Formula & Case & Method & Minimum adsorbate–surface Al–Cu distance [Å] & Nearest-neighbour distance from adsorbate Al to surface Al [Å] & Minimum adsorbate–surface C–Al distance [Å] & Minimum adsorbate–surface N–Al distance [Å] & Intra-adsorbate Al–C bond length [Å] & Longest C-C bond length in the adsorbate [Å] \\
\hline
Al(iPr-amd)I adsorbed on Al/Cu-terminated η2-CuAl(001) (axes b < c < a) & iPr-amd: N,N'-diisopropylacetamidinate & rev-vdW-DF2 & 2.36 & 2.86 & 2.11 & 2.03 & 2.51 & 1.53 \\